First-principles data

| compound | symmetry | system | theory | remark | result |
|---|---|---|---|---|---|
| [MoO2F4]3- in aqueous media | - | distorted octahedral, doublet | B3LYP-D4/C-PCM with no outer waters | - | zero-point energy 30.3 kJ/mol; coordination number of Mo 6 |
| O6Pb2TiZr | R3m | Mo at the Pb position (Mo_Pb), on the 3a site with 9 O neighbours at a mean 2.77 Å | DFT-r2SCAN | a lower state may be missing; the spin is unsure | unpaired electrons (charge +4) 0.0; unpaired electrons (charge +3) 1; unpaired electrons (charge +2) 2; unpaired electrons (charge +1) 3; unpaired electrons (charge -1) 3; unpaired electrons (charge -2) 2 |